DFT results

CuAgCs2Br6 (#139), biaxial ε_∥ = +2%, (001) plane by DFT-r2SCAN -> energy relative to the unstrained cell 3.355 meV/atom, mean in-plane stress, positive in tension 0.830 GPa
NbSn2PtSe8 (P2/m) by r²SCAN+D3(BJ) -> density of states within about 0.4 eV of the Fermi level 0.297 states/eV per atom